[LAK on r²SCAN geometries] non-crystalline In-Zn oxide of metal composition In:Zn = 1:2, O atom (bonded to 2 In and 2 Zn; 3.09 Å from the defect) at an O vacancy (charge +2; the missing O was bonded to 1 In and 3 Zn; nearest metals Zn at 1.8 Å, In at 2.5 Å, Zn at 2.5 Å, Zn at 2.6 Å and In at 3.3 Å) (remark: such values missed their lab check; a learned potential made the glass; includes a lasting rearrangement of the glass): quadrupole coupling C_Q of ¹⁷O = 1.36 MHz
[LAK on r²SCAN geometries] non-crystalline In-Zn oxide of metal composition In:Zn = 5:1, O atom (bonded to 3 In; 1.73 Å from the defect) at an O vacancy holding two H (charge +2; as one H on metal and a hydroxyl; the missing O was bonded to 3 In; nearest metals In at 1.9 Å, In at 2.2 Å, In at 2.7 Å, In at 3.1 Å and In at 3.3 Å) (remark: such values missed their lab check; a learned potential made the glass): quadrupole coupling C_Q of ¹⁷O = 3.13 MHz
[LAK on r²SCAN geometries] amorphous oxide with a metal composition of In:Ga:Zn = 4:2:3, O atom (bonded to 3 In; 3.07 Å from the defect) at an O vacancy holding one H (charge -1; as H on metal; the missing O was bonded to 1 In, 1 Ga and 2 Zn; nearest metals Ga at 1.7 Å, Zn at 1.9 Å, Zn at 1.9 Å, In at 2.6 Å and Ga at 3.2 Å) (remark: such values missed their lab check; a learned potential made the glass; metals trap two of the electrons, and in HSE06 such forms are almost never as stable as charge +1): quadrupole coupling C_Q of ¹⁷O = 5.52 MHz
[LAK on r²SCAN geometries] non-crystalline Ga-Zn oxide of metal composition Ga:Zn = 2:1, O atom (bonded to 2 Ga and 1 Zn; 2.91 Å from the defect) at interstitial H (charge -1; as H on metal; nearest metals Ga at 1.5 Å, Ga at 2.6 Å, Ga at 2.8 Å, Ga at 3.1 Å and Zn at 3.1 Å) (remark: such values missed their lab check; a learned potential made the glass; usually not the lowest form at this charge; includes a lasting rearrangement of the glass): quadrupole coupling C_Q of ¹⁷O = 4.83 MHz
[HSE06 on r²SCAN geometries] non-crystalline In-Ga oxide of metal composition In:Ga = 1:1, O atom (bonded to 1 In and 2 Ga; 3.40 Å from the defect) at an O vacancy holding two H (charge 0; as two H on metals; the missing O was bonded to 3 In and 1 Ga; nearest metals In at 1.9 Å, In at 2.1 Å, Ga at 2.4 Å, In at 2.5 Å and In at 3.9 Å) (remark: such values missed their lab check; a learned potential made the glass): quadrupole coupling C_Q of ¹⁷O = 5.75 MHz
[HSE06 on r²SCAN geometries] non-crystalline Ga-Zn oxide of metal composition Ga:Zn = 1:5, O atom (bonded to 2 Ga and 1 Zn; 3.14 Å from the defect) at an O vacancy (charge +2; the missing O was bonded to 1 Ga and 3 Zn; nearest metals Ga at 2.0 Å, Zn at 2.1 Å, Zn at 2.6 Å, Zn at 2.7 Å and Ga at 3.2 Å) (remark: such values missed their lab check; a learned potential made the glass): quadrupole coupling C_Q of ¹⁷O = 4.90 MHz
[LAK on r²SCAN geometries] low-density amorphous InGaZnO4 (5.53 g/cm³), O atom (bonded to 2 In and 1 Ga; 2.76 Å from the defect) at an O vacancy holding two H (charge 0; as two H on metals; the missing O was bonded to 3 In and 1 Ga; nearest metals Ga at 1.9 Å, In at 2.3 Å, In at 2.4 Å, In at 2.8 Å and Zn at 3.3 Å) (remark: such values missed their lab check; a learned potential made the glass; includes a lasting rearrangement of the glass; the sign means little, as η is near 1): quadrupole coupling C_Q of ¹⁷O = 3.93 MHz
[HSE06 on r²SCAN geometries] non-crystalline In-Ga oxide of metal composition In:Ga = 1:5, O atom (bonded to 1 In and 2 Ga; 2.89 Å from the defect) at an O vacancy (charge 0; the missing O was bonded to 1 In and 2 Ga; nearest metals Ga at 1.4 Å, In at 2.0 Å, Ga at 2.7 Å, Ga at 2.9 Å and Ga at 3.3 Å) (remark: such values missed their lab check; a learned potential made the glass): quadrupole coupling C_Q of ¹⁷O = 5.22 MHz
[HSE06 on r²SCAN geometries] amorphous In-Ga-Zn oxide (In:Ga:Zn = 3:2:1), O atom (bonded to 1 In, 1 Ga and 1 Zn; 3.05 Å from the defect) at an O vacancy holding two H (charge +2; as one H on metal and a hydroxyl; the missing O was bonded to 2 In, 1 Ga and 1 Zn; nearest metals Zn at 1.8 Å, Ga at 1.9 Å, In at 2.8 Å, In at 2.8 Å and In at 3.2 Å) (remark: such values missed their lab check; a learned potential made the glass): quadrupole coupling C_Q of ¹⁷O = 5.92 MHz
[LAK on r²SCAN geometries] non-crystalline In-Ga oxide of metal composition In:Ga = 2:1, O atom (bonded to 1 In and 2 Ga at 1.82 to 2.04 Å), undefected host, quenched structure no. 7 (remark: such values missed their lab check; a learned potential made the glass): quadrupole coupling C_Q of ¹⁷O = 5.30 MHz
[LAK on r²SCAN geometries] amorphous Ga-Zn oxide (Ga:Zn = 1:1), O atom (bonded to 1 Ga and 3 Zn at 1.85 to 2.38 Å), defect-free, quenched sample 8 (remark: such values missed their lab check; a learned potential made the glass; the sign means little, as η is near 1): quadrupole coupling C_Q of ¹⁷O = 2.22 MHz
[r²SCAN with semicore states] amorphous In-Zn oxide (In:Zn = 2:1), O atom (bonded to 3 In at 2.07 to 2.17 Å), defect-free, quenched sample 6 (remark: such values missed their lab check; a learned potential made the glass): quadrupole coupling C_Q of ¹⁷O = 5.74 MHz
[HSE06 on r²SCAN geometries] amorphous oxide with a metal composition of In:Ga:Zn = 1:4:1, O atom (bonded to 2 In and 2 Ga; to 1 In and 2 Ga without the defect; 3.46 Å from the defect) at an O vacancy (charge +2; the missing O was bonded to 2 In and 1 Ga; nearest metals In at 2.3 Å, Ga at 2.7 Å, In at 2.8 Å, Ga at 3.1 Å and Ga at 3.3 Å) (remark: such values missed their lab check; a learned potential made the glass): quadrupole coupling C_Q of ¹⁷O = -3.54 MHz
[DFT (r2SCAN)] amorphous oxide with a metal composition of In:Ga:Zn = 2:3:1, O atom (bonded to 1 In and 2 Ga; 3.96 Å from the defect) at an O vacancy holding one H (charge -1; as H on metal; the missing O was bonded to 2 In and 2 Ga; nearest metals In at 1.6 Å, In at 2.1 Å, Ga at 2.2 Å, Ga at 2.3 Å and Zn at 3.4 Å) (remark: such values missed their lab check; a learned potential made the glass; metals trap two of the electrons, and in HSE06 such forms are almost never as stable as charge +1): quadrupole coupling C_Q of ¹⁷O = 4.89 MHz, field-gradient asymmetry η = 0.41
[DFT (r2SCAN)] non-crystalline In-Zn oxide of metal composition In:Zn = 1:3, O atom (bonded to 1 In and 3 Zn; 3.35 Å from the defect) at interstitial H (charge +1; as a hydroxyl; nearest metals Zn at 2.4 Å, Zn at 2.5 Å, Zn at 2.7 Å, In at 2.8 Å and Zn at 3.0 Å) (remark: such values missed their lab check; a learned potential made the glass): quadrupole coupling C_Q of ¹⁷O = -1.36 MHz, field-gradient asymmetry η = 0.86
[LAK on r²SCAN geometries] amorphous Ga-Zn oxide (Ga:Zn = 5:1), O atom (bonded to 3 Ga; 3.01 Å from the defect) at an O vacancy holding two H (charge +2; as one H on metal and a hydroxyl; the missing O was bonded to 2 Ga and 1 Zn; nearest metals Ga at 1.8 Å, Ga at 2.1 Å, Zn at 2.5 Å, Ga at 2.9 Å and Ga at 3.1 Å) (remark: such values missed their lab check; a learned potential made the glass): quadrupole coupling C_Q of ¹⁷O = 5.51 MHz